Calculated properties

diamond-cubic Ge [Fd-3m], interstitial Mn, at the measured lattice, charge +1, spin 2, about C3v symmetry, nucleus: Ge with 4 Ge at 2.43 to 2.44 Å, 5.02 Å from the atom with the most spin, mean of 3 alike / PBEsol on HSE06 geometries (remark: the isotropic part lacks core polarization) / isotropic ⁷³Ge hyperfine constant: -1.80 MHz / ⁷³Ge axial hyperfine parameter b (defined by A∥ = a + 2b): -0.35 MHz
argutite (GeO2), Au dopant on a Ge site, charge -1, spin 1, about D2h symmetry, nucleus: Ge with 6 O at 1.84 to 1.91 Å, 3.44 Å from the atom with the most spin, mean of 4 alike / DD-PBE0 on HSE06 geometries (remark: the isotropic part lacks core polarization) / isotropic ⁷³Ge hyperfine constant: -0.41 MHz / ⁷³Ge axial hyperfine parameter b (defined by A∥ = a + 2b): -0.12 MHz